Calculated properties

HSE06 on r2SCAN geometries predicts that an In atom (neighbours O at 2.09, 2.13, 2.15, 2.21, 2.28 and 2.41 Å; nearest metal Ga at 3.15 Å; 5.06 Å from the defect) at an O vacancy (charge +1; the missing O was bonded to 2 Ga and 1 Zn; nearest metals Ga at 1.7 Å, Zn at 2.0 Å, Ga at 2.6 Å, Zn at 3.4 Å and Ga at 3.5 Å) in In-Ga-Zn oxide (amorphous, 1:2:1 metal atomic ratio) (remark: a learned potential made the glass; this form is never the stable one in HSE06) has a l = 0 component of the spin population in the atom's PAW augmentation sphere of 0.001 electrons, a p-orbital spin population in the atom's PAW sphere of 0.001 electrons and a l = 2 spin population in the atom's PAW augmentation sphere of 0.001 electrons. LAK on r2SCAN geometries predicts that a Zn atom (neighbours O at 1.90, 1.95 and 1.99 Å; nearest metal Zn at 2.67 Å; 1.75 Å from the defect) with the most spin in its sphere at an O vacancy (charge +1; the missing O was bonded to 4 Zn; nearest metals Zn at 1.7 Å, Zn at 1.7 Å, Zn at 2.2 Å, Zn at 3.2 Å and Zn at 3.3 Å) in amorphous Ga-Zn-O with Ga:Zn = 1:2 (remark: a learned potential made the glass; the structure isn't a minimum in HSE06; this form is never the stable one in HSE06) has a l = 0 component of the spin population in the atom's PAW augmentation sphere of 0.067 electrons, a p-orbital spin population in the atom's PAW sphere of 0.073 electrons and a l = 2 spin population in the atom's PAW augmentation sphere of 0.003 electrons. LAK on r2SCAN geometries predicts that an O atom (neighbours Zn at 1.92 Å (which has 3 O), Zn at 1.99 Å (4 O), Zn at 2.02 Å (4 O), In at 2.20 Å (6 O); 2.75 Å from the defect) at an O vacancy (charge +1; the missing O was bonded to 1 In and 3 Zn; nearest metals Zn at 1.6 Å, In at 2.1 Å, Zn at 2.1 Å, Zn at 2.5 Å and Zn at 3.1 Å) in amorphous In-Zn oxide (In:Zn = 1:3) (remark: a learned potential made the glass; it may ionize in a larger cell; this form is never the stable one in HSE06) has a l = 0 component of the spin population in the atom's PAW augmentation sphere of 0.004 electrons and a p-orbital spin population in the atom's PAW sphere of 0.041 electrons. HSE06 on r2SCAN geometries gives an O atom (neighbours Ga at 1.85 Å (which has 4 O), Ga at 1.94 Å (4 O), Ga at 1.98 Å (5 O); 3.49 Å from the defect) at an O vacancy (charge +1; the missing O was bonded to 3 Ga; nearest metals Ga at 1.9 Å, Ga at 2.3 Å, Ga at 2.9 Å, Ga at 3.2 Å and Ga at 3.5 Å) in amorphous form of Ga2O3 (remark: a learned potential made the glass; this form is never the stable one in HSE06) a l = 0 component of the spin population in the atom's PAW augmentation sphere of 0.006 electrons and a p-orbital spin population in the atom's PAW sphere of 0.045 electrons. DFT (r2SCAN) gives an H atom (neighbours Ga at 1.59 Å (which has 3 O), Ga at 1.98 Å (3 O); nearest O at 2.44 and 2.67 Å) at an O vacancy holding one H (charge 0; as H on metal; the missing O was bonded to 3 Ga and 1 Zn; nearest metals Ga at 1.6 Å, Ga at 1.9 Å, Ga at 2.3 Å, Zn at 2.7 Å and Ga at 3.4 Å) in amorphous Ga-Zn-O with Ga:Zn = 5:1 (remark: a learned potential made the glass; this form is never the stable one in HSE06) a l = 0 component of the spin population in the atom's PAW augmentation sphere of 0.019 electrons. HSE06 on r2SCAN geometries gives an H atom (neighbours Zn at 1.68 Å (which has 3 O), Ga at 2.08 Å (4 O); nearest O at 2.41 and 2.53 Å; H at 1.52 Å) with the most spin in its sphere at an O vacancy holding two H (charge +1; as two H on metals; the missing O was bonded to 2 Ga and 1 Zn; nearest metals Ga at 2.0 Å, Zn at 2.0 Å, Ga at 2.4 Å, Zn at 3.1 Å and Ga at 3.2 Å) in amorphous Ga-Zn-O with Ga:Zn = 1:1 (remark: a learned potential made the glass; the structure isn't a minimum in HSE06; this form is never the stable one in HSE06) a l = 0 component of the spin population in the atom's PAW augmentation sphere of 0.161 electrons. LAK on r2SCAN geometries predicts that an O atom (neighbours Zn at 1.92 Å (which has 4 O), Zn at 1.98 Å (4 O), In at 2.06 Å (5 O); 2.48 Å from the defect) at interstitial H (charge 0; as H on metal; nearest metals Zn at 1.7 Å, Zn at 1.7 Å, Zn at 2.4 Å, Zn at 2.5 Å and Zn at 2.9 Å) in amorphous In-Zn-O with In:Zn = 1:5 (remark: a learned potential made the glass; the structure isn't a minimum in HSE06; this form is never the stable one in HSE06) has a l = 0 component of the spin population in the atom's PAW augmentation sphere of 0.004 electrons and a p-orbital spin population in the atom's PAW sphere of 0.114 electrons. LAK on r2SCAN geometries gives an In atom (neighbours O at 2.07, 2.17, 2.17, 2.17 and 2.29 Å; nearest metal Zn at 3.19 Å; 4.63 Å from the defect) at an O vacancy (charge +1; the missing O was bonded to 4 In; nearest metals In at 2.0 Å, In at 2.4 Å, In at 2.6 Å, In at 2.6 Å and Zn at 3.3 Å) in In-Ga-Zn oxide (amorphous, 5:1:3 metal atomic ratio) (remark: a learned potential made the glass; it may ionize in a larger cell) a l = 0 component of the spin population in the atom's PAW augmentation sphere of 0.004 electrons, a p-orbital spin population in the atom's PAW sphere of 0.003 electrons and a l = 2 spin population in the atom's PAW augmentation sphere of 0.001 electrons. LAK on r2SCAN geometries predicts that an In atom (neighbours O at 2.06, 2.09, 2.15, 2.15 and 2.30 Å; nearest metal In at 3.38 Å; 4.75 Å from the defect) at an O vacancy (charge +1; the missing O was bonded to 3 In; nearest metals In at 1.5 Å, In at 1.9 Å, In at 3.4 Å, Zn at 3.5 Å and In at 3.5 Å) in amorphous In-Zn-O with In:Zn = 2:1 (remark: a learned potential made the glass; it may ionize in a larger cell; this form is never the stable one in HSE06) has a l = 0 component of the spin population in the atom's PAW augmentation sphere of 0.005 electrons, a p-orbital spin population in the atom's PAW sphere of 0.002 electrons and a l = 2 spin population in the atom's PAW augmentation sphere of 0.001 electrons. DFT (r2SCAN) gives a Ga atom (neighbours O at 1.83, 1.84, 1.87 and 1.90 Å; H at 1.92 Å; nearest metal Ga at 3.06 Å; 1.92 Å from the defect) at interstitial H (charge 0; as H on metal; nearest metals Ga at 1.9 Å, Ga at 2.5 Å, In at 2.7 Å, Ga at 2.7 Å and In at 2.7 Å) in amorphous In-Ga-O with In:Ga = 1:1 (remark: a learned potential made the glass; this form is never the stable one in HSE06) a l = 0 component of the spin population in the atom's PAW augmentation sphere of -0.010 electrons, a p-orbital spin population in the atom's PAW sphere of -0.005 electrons and a l = 2 spin population in the atom's PAW augmentation sphere of 0.018 electrons. DFT (r2SCAN) predicts that a Ga atom (neighbours O at 1.83, 1.87, 1.88 and 1.91 Å; nearest metal Zn at 2.98 Å; 4.57 Å from the defect) at an O vacancy (charge +1; the missing O was bonded to 2 Ga and 2 Zn; nearest metals Ga at 1.8 Å, Zn at 2.0 Å, Zn at 2.3 Å, Ga at 2.4 Å and Ga at 3.6 Å) in amorphous InGaZnO4 cooled from the melt at 3 K/ps (remark: a learned potential made the glass; this form is never the stable one in HSE06) has a l = 0 component of the spin population in the atom's PAW augmentation sphere of 0.003 electrons, a p-orbital spin population in the atom's PAW sphere of 0.003 electrons and a l = 2 spin population in the atom's PAW augmentation sphere of 0.001 electrons. HSE06 on r2SCAN geometries predicts that an O atom (neighbours Zn at 1.93 Å (which has 3 O), Zn at 2.00 Å (4 O), Zn at 2.01 Å (4 O), Zn at 2.01 Å (4 O); 2.21 Å from the defect) at an O vacancy (charge +1; the missing O was bonded to 1 In and 3 Zn; nearest metals In at 1.6 Å, Zn at 2.0 Å, Zn at 2.2 Å, Zn at 2.6 Å and Zn at 3.0 Å) in In-Ga-Zn oxide (amorphous, 5:1:6 metal atomic ratio) (remark: a learned potential made the glass; this form is never the stable one in HSE06) has a l = 0 component of the spin population in the atom's PAW augmentation sphere of 0.007 electrons and a p-orbital spin population in the atom's PAW sphere of 0.052 electrons. LAK on r2SCAN geometries gives an In atom (neighbours O at 2.08, 2.11, 2.16, 2.18 and 2.23 Å; nearest metal In at 3.30 Å; 2.34 Å from the defect) at an O vacancy (charge +1; the missing O was bonded to 4 In; nearest metals In at 2.2 Å, In at 2.3 Å, In at 2.4 Å, In at 2.5 Å and In at 3.2 Å) in In-Ga-Zn oxide (amorphous, 4:2:3 metal atomic ratio) (remark: a learned potential made the glass; it may ionize in a larger cell; this form is never the stable one in HSE06) a l = 0 component of the spin population in the atom's PAW augmentation sphere of 0.014 electrons, a p-orbital spin population in the atom's PAW sphere of 0.006 electrons and a l = 2 spin population in the atom's PAW augmentation sphere of 0.004 electrons. LAK on r2SCAN geometries gives a Zn atom (neighbours O at 2.01, 2.07 and 2.11 Å; H at 1.70 Å; nearest metal Zn at 2.61 Å; 1.7 Å from the defect) at an O vacancy holding one H (charge 0; as H on metal; the missing O was bonded to 4 Zn; nearest metals Zn at 1.7 Å, Zn at 2.1 Å, Zn at 2.2 Å, Zn at 2.7 Å and Ga at 3.2 Å) in amorphous Ga-Zn-O with Ga:Zn = 1:5 (remark: a learned potential made the glass; it may ionize in a larger cell; this form is never the stable one in HSE06) a l = 0 component of the spin population in the atom's PAW augmentation sphere of 0.023 electrons, a p-orbital spin population in the atom's PAW sphere of 0.027 electrons and a l = 2 spin population in the atom's PAW augmentation sphere of 0.009 electrons. LAK on r2SCAN geometries predicts that a Zn atom (neighbours O at 1.89, 1.97 and 2.01 Å; nearest metal In at 2.77 Å; 4.78 Å from the defect) with the most spin in its sphere at an O vacancy holding one H (charge 0; as H on metal; the missing O was bonded to 1 In, 1 Ga and 2 Zn; nearest metals Ga at 1.6 Å, Zn at 1.9 Å, In at 2.6 Å, Zn at 2.6 Å and Zn at 3.6 Å) in In-Ga-Zn oxide (amorphous, 1:3:2 metal atomic ratio) (remark: a learned potential made the glass; it may ionize in a larger cell; this form is never the stable one in HSE06) has a l = 0 component of the spin population in the atom's PAW augmentation sphere of 0.088 electrons, a p-orbital spin population in the atom's PAW sphere of 0.068 electrons and a l = 2 spin population in the atom's PAW augmentation sphere of 0.000 electrons. LAK on r2SCAN geometries predicts that an O atom (neighbours Ga at 1.86 Å (which has 3 O), Zn at 1.89 Å (4 O), In at 2.11 Å (5 O); 2.93 Å from the defect) at an O vacancy (charge +1; the missing O was bonded to 1 Ga and 3 Zn; nearest metals Ga at 1.7 Å, Zn at 2.1 Å, Zn at 2.4 Å, Zn at 2.7 Å and Zn at 3.3 Å) in In-Ga-Zn oxide (amorphous, 1:3:6 metal atomic ratio) (remark: a learned potential made the glass; this form is never the stable one in HSE06) has a l = 0 component of the spin population in the atom's PAW augmentation sphere of 0.007 electrons and a p-orbital spin population in the atom's PAW sphere of 0.038 electrons.